We ran PBEsol ΔSCF on r2SCAN+rVV10 geometries on a surface O atom (bonded to 2 Hf, and to C of the adsorbate; 0.1 Å above the adsorbate-free surface's top heavy atom) beside intact adsorbed CoCp(CO)2 on bare m-HfO2(-111) surface (surface concentration Γ = 0.76 nm⁻²) (remark: its lab check passed, but had no case like this) and found that its E_B(O 1s) (adsorbate-free surface E_vac = 0, calibrated to one experimental line) is 536.75 eV and its oxygen 1s core-electron binding energy shift (ΔCEBE) from the same level in the substrate is 1.10 eV.